Simulation summary

Calculations on a neutral Cd-on-Te antisite (site 5 of 5) in Cd3Zn3SeTe5 in P3m1 (36-atom cell) with GGA-PBEsol yield a theoretical energy of the lowest unoccupied state relative to the highest occupied state of 0.116 eV.

With GGA-PBEsol, we obtain for In6GaP3As4 in R3m a theoretical energy of the lowest unoccupied state relative to the highest occupied state of 0.000 eV.

Calculations on Sb substituting for Ge (next to 3 Ge and 1 Si) in GeSi3 in Pm (1 in 8) with GGA-PBEsol yield a theoretical energy of the lowest unoccupied state relative to the highest occupied state of 0.000 eV.

With GGA-PBEsol, we obtain for the P_S defect in Pb3SSeTe in C2/m (site fraction 1/6) a theoretical energy of the lowest unoccupied state relative to the highest occupied state of 0.000 eV.

With DD-RSH-CAM, we obtain for the Bi_Te defect in Mg2Cd2Se3Te in R3m (site fraction 1/4) a theoretical energy of the lowest unoccupied state relative to the highest occupied state of 0.000 eV.

With HSE, we obtain for SrFe2OSe2 in Pmmn (remark: not the ground state; doubtful: differences from other cells or methods may come from unequal k-meshes, smearings or other settings) a theoretical energy of the lowest unoccupied state relative to the highest occupied state of 0.146 eV and a theoretical widest gap in the density of states around E_F of 0.539 eV.

Calculations on the V_Se× defect (next to 3 Ba, 2 Pb and 1 Sr) in Ba2SrPbSe4 in P2/m (32 atoms per supercell) with evGW0@r2SCAN yield a theoretical energy of the lowest unoccupied state relative to the highest occupied state of 2.092 eV.

Calculations on the V_W× defect (next to 3 Se and 3 Te) in W2SSe2Te in P3m1 (24 atoms per supercell) with rev-vdW-DF2 (remark: doubtful: the moment doesn't fit the electron count, so bands are partly filled on this k-mesh) yield a theoretical energy of the lowest unoccupied state relative to the highest occupied state of 0.000 eV.

Calculations on Si substituting for As in SrCaCu2As2 in P-3m1 (1 in 8) with HSE yield a theoretical energy of the lowest unoccupied state relative to the highest occupied state of 0.000 eV.

With HSE12, we obtain for Ti substituting for Y in LaYO2 in R-3m (1 in 7) (remark: doubtful: the moment doesn't fit the electron count, so bands are partly filled on this k-mesh) a theoretical energy of the lowest unoccupied state relative to the highest occupied state of 0.000 eV, a net spin magnetization integrated over the cell of 1.5 μ_B and a highest spin moment of any atom of 1.136 μ_B.

With HISS, we obtain for the V_N× defect in GaAl4NAs4 in Cm (50 atoms per supercell) a theoretical energy of the lowest unoccupied state relative to the highest occupied state of 0.700 eV, a net spin magnetization integrated over the cell of 1 μ_B and a highest spin moment of any atom of 0.053 μ_B.

Calculations on the Mn_W defect in WGa4 in Im-3m (site fraction 1/5) with MS-PBEl yield a theoretical energy of the lowest unoccupied state relative to the highest occupied state of 0.000 eV.

With optB88-vdW, we obtain for a neutral Mo interstitial in WMoS3Te in R3m (24-atom cell) a theoretical energy of the lowest unoccupied state relative to the highest occupied state of 0.000 eV.

Calculations on Zr substituting for In in InN in F-43m (3.7% Zr) with r²SCAN yield a theoretical energy of the lowest unoccupied state relative to the highest occupied state of 0.000 eV.

Calculations on the Pd_Ge defect in GST124 in R3m (site fraction 1/7) with HSE (remark: doubtful) yield a theoretical energy of the lowest unoccupied state relative to the highest occupied state of 0.166 eV.

With r²SCAN, we obtain for a neutral Nb vacancy in BaSnNb2O8 in P-1 (36-atom cell) a theoretical energy of the lowest unoccupied state relative to the highest occupied state of 0.693 eV.